the reaction Al(acac)I2* → Al(acac)I* + I* on Al/Sc-terminated Al3Sc(111), acac: acetylacetonate / rev-vdW-DF2 / d_TS(Al-I), breaking bond: 3.45 Å / ν_imag of the transition state (magnitude, slab frozen): 36 cm⁻¹ / net Bader charge of the adsorbate at the transition state: -2.84 e / ZPE(TS) − ZPE(reactant state): -0.02 eV
the reaction CH2OH* → HCHO* + H* on Ni(111) / harmonic transition-state theory on rev-vdW-DF2 (remark: this method missed its lab check on barriers) / log10(k_f/s⁻¹) at 200 °C: 8.0 / log10(k_f/s⁻¹) at 300 °C: 9.0 / log10(k_f/s⁻¹) at 400 °C: 9.6 / log10 of the reverse reaction rate per site in s⁻¹ at unit coverages and 300 °C: 4.9
the fourth transition state in the aqueous cleavage of the Si-O bond of Si(OSiH3)3-OH (a cluster model of SiO2) by HF with H3PO4, 3 further explicit waters, etchant at 1 mol/L, its parts already together, associative path; at this point: Si-O breaks / B3LYP-D4/C-PCM / Si-O bond distance (bond to the leaving group): 2.241 Å / modulus of the imaginary frequency ω_i: 105 cm⁻¹
divanadium nitride (V2N) in P-31m, #162, Ru_{V}, chemical potentials bounded by the elemental phases or spontaneous vacancy formation, competing compounds not considered / optB86b-vdW on r2SCAN geometries (remark: not checked against measurements) / E_sol(Ru), V-rich, μ_Ru = E_bulk(Ru): 2.03 eV / E_sol(Ru), N-rich, μ_Ru = E_bulk(Ru): 0.38 eV
the reaction CHCHO* → HCO* + CH* on Co(0001) / rev-vdW-DF2 / stretched C–C distance of the dissociating bond in the transition state: 1.85 Å / ν_imag of the transition state (magnitude, slab frozen): 459 cm⁻¹ / net Bader charge of the adsorbate at the transition state: -0.95 e / ZPE(TS) − ZPE(reactant state): -0.07 eV
one Cu adatom on Cu(100) with substitutional Pb at x = 0.25 in the first atomic layer / transition-state theory on PBEsol with r2SCAN+rVV10's prefactor (remark: not checked against measurements; the adatom is metastable, as it's lower once it enters or rearranges the surface; the added element's arrangement is assumed) / adatom hop rate per path along the easy diffusion direction at 25 °C: 66000 s⁻¹ / adatom hop rate per path along the easy diffusion direction at 100 °C: 2.4e+06 s⁻¹ / adatom hop rate per path along the easy diffusion direction at 250 °C: 1.4e+08 s⁻¹ / adatom hop rate per path along the easy diffusion direction at 400 °C: 1.4e+09 s⁻¹
diamond (carbon), N_{C}–V_{C} pair, charge -2, spin 1/2, about Cs symmetry, nucleus: C with 4 C at 1.49 to 1.55 Å, 1.49 Å from the atom with the most spin, mean of 2 alike / PBEsol on HSE06 geometries / ¹³C Fermi contact term a: -11.1 MHz / ¹³C anisotropic hyperfine parameter b (A∥ = a + 2b): 0.84 MHz / spin density integrated over the atom's Voronoi cell: 0.000 electrons
the reaction CH3CH2CH2CH3* → CH3CH2CH2CH2* + H* on Al/Ir-terminated IrAl(110) / RPBE//rev-vdW-DF2 (remark: the reactant is unbound in this method, so this means little) / energy barrier for the surface reaction from the adsorbed initial state: 0.85 eV
gas-phase reaction [InH3]2 → 2 InH3 / a collision-limit estimate on PBE0-D3(BJ) (remark: not checked against measurements) / maximum possible log10 k∞ at 200 °C, k∞ in s⁻¹: 5.6 / maximum possible log10 k∞ at 300 °C, k∞ in s⁻¹: 7.4 / maximum possible log10 k∞ at 400 °C, k∞ in s⁻¹: 8.7
hydroxylated monoclinic HfO2(-111) surface (2.3 terminal OH/nm², 2.3 bridging OH/nm²), Si atom (in ClSi; bonded to Cl, and to 2 O of the surface) of reacted SiCl2 (split into ClSi (on Hf and O) and Cl (on Hf)), at a coverage of 0.76/nm² / r2SCAN+rVV10 (remark: other products may be lower) / Si-Cl bond distance: 2.18 Å / length of the shortest bond from silicon to surface oxygen: 1.72 Å / longest adsorbate–surface Si–O bond: 1.76 Å / height above the topmost non-hydrogen atom of the adsorbate-free surface: 0.4 Å
amorphous In-Ga-Zn-O (In:Ga:Zn = 4:1:1) / r2SCAN meta-GGA (remark: a learned potential made the glass) / ⟨q_Bader⟩ of In: 1.94 e / ⟨q_Bader⟩ of Ga: 1.94 e / ⟨q_Bader⟩ of Zn: 1.31 e / ⟨q_Bader⟩ of O: -1.29 e
4H-carborundum, F_{i}, 4H polytype, charge -1, atom: C with 4 Si at 1.84 to 1.94 Å and 1 F at 2.29 Å, 2.3 Å from the defect / HSE06 ΔSCF on r2SCAN geometries (remark: such values missed their lab check) / C 1s binding energy shift with respect to the corresponding site in the pristine bulk: -0.82 eV / ΔE_B(C 1s) relative to the perfect-crystal C site average: -0.79 eV
non-crystalline Si3N4 with 4.3 surface NH2 and 4.3 surface NH per square nanometer, reaction N-H* + MoCl5 → N-MoCl4* + HCl at a full inhibitor layer of 1,2-ethanedithiol (bound by ethanedithiol + NH2* → C2H5S2* + NH3; 3.4 per nm²), less one molecule per cell,, 10 Pa gas pressure, 1.16 nm² cell / transition-state theory on rev-vdW-DF2//r2SCAN+rVV10 (remark: not checked against measurements; an unconfirmed saddle; its edge-sharing tetrahedra may be unusually reactive; one patch of a glass that a learned potential made; the reference layer relaxed to a lower form; the slab has a lower form; with estimated vibrations) / log10[k(400 °C)/s⁻¹] for the adsorbed precursor state reacting: 1.9
HfH3(SH) → HfH3 + SH (gas phase) / CCSD(T)//ωB97X-D3(BJ) (remark: not checked against measurements) / D_0: 4.34 eV
the reaction CH3NC* → CH2NC* + H* on Si-terminated MnP-type RhSi(011) (axes b < a < c) / rev-vdW-DF2 (remark: this method missed its lab check) / energy barrier for the surface reaction from the adsorbed initial state: 1.26 eV
reaction Ti(CH3CH(CH3)O)2* → Ti(CH3CH(CH3)O)* + CH3CH(CH3)O* on Al-terminated Al3Ti(110) / harmonic transition-state theory on r2SCAN+rVV10//rev-vdW-DF2 (remark: the same calculation in rev-vdW-DF2 missed its lab check on barriers; may include the slab's own magnetism; the program warned about an electronic state) / log10(k_f/s⁻¹) at 200 °C: 0.2 / log10(k_f/s⁻¹) at 300 °C: 2.4 / log10(k_f/s⁻¹) at 400 °C: 4.0